First-principles data

| Crystal | Symmetry | Case | Method | Result |
|---|---|---|---|---|
| Er2Mo2C3 | C2/m | - | a learned potential, on slabs that it relaxed and DFT didn't | area-weighted surface energy of the Wulff shape (MLIP-relaxed slabs, no DFT relaxation) 2.16 J/m2; relative area of the predominant {hkl} family on the equilibrium crystal shape (ECS), from MLIP-optimized slabs without DFT reoptimization 47 %; Wulff shape flatness (MLIP-relaxed slabs, no DFT relaxation) 1.02; elongation of the equilibrium crystal shape from slabs relaxed with a machine-learned potential rather than DFT 1.15; equilibrium morphology sphericity (slabs optimised by ML potential, not by DFT) 0.90 |
| Zn₃HgTe₄ | Pmn2₁, No. 31 | - | r2SCAN+rVV10 | bulk elastic modulus 50 GPa |
| Pb₃Li₈ | R3̄m, No. 166 | - | DFT-r2SCAN | computed E_g 0.00 eV |
| BiNaTe₂ | R3̄m, No. 166 | - | DFT-HSE06 | computed direct gap E_g^dir 1.84 eV; computed band gap in the presence of spin-orbit coupling 0.75 eV |
| beta-magnesium molybdate | - | - | a learned potential, on slabs that it relaxed and DFT didn't | area-weighted surface energy of the Wulff shape (MLIP-relaxed slabs, no DFT relaxation) 0.44 J/m2; relative area of the predominant {hkl} family on the equilibrium crystal shape (ECS), from MLIP-optimized slabs without DFT reoptimization 70 %; Wulff shape flatness (MLIP-relaxed slabs, no DFT relaxation) 1.02; elongation of the equilibrium crystal shape from slabs relaxed with a machine-learned potential rather than DFT 1.552; equilibrium morphology sphericity (slabs optimised by ML potential, not by DFT) 0.80 |
| CuIrHf(101) slab | Cmcm, No. 63 | - | DFT-r2SCAN | specific surface energy 2.15 J/m2 |
| Ni₃Mg₂Si Laves phase(213̄1) slab | - | no spin | r2SCAN+rVV10 | specific surface energy 2.18 J/m2 |
| Ca7ZnV8O16 | C2/m | - | DFT-r2SCAN | largest local moment 2.13 μB; magnetisation μ_0M 0.00 T; energetic preference for ferromagnetism over the lowest-lying alternative ordering -186 meV per magnetic atom |